First-principles data

formula, space group, case, method, remark, result
BaCa3Zn2N2As2, Pm, -, LDA, -, "calculated direct gap E_g,dir 0.672 eV"
RhCo2Ni8, C2/m, -2.4% biaxial strain in the (010) plane, r2SCAN, -, density of states within about 0.4 eV of the Fermi energy 1.026 states/eV per atom; spin polarization around the Fermi energy -70.56 %; maximum spin magnetic moment on a single atom 1.939 μ_B
Ni2CoSn, F-43m, -, HSE06, doubtful: it includes the strain energy of another functional's geometry, enthalpy of formation -0.1 eV/atom
BaCuSO6, P312, -, revTPSS, -, net magnetization 0.1 μB per atom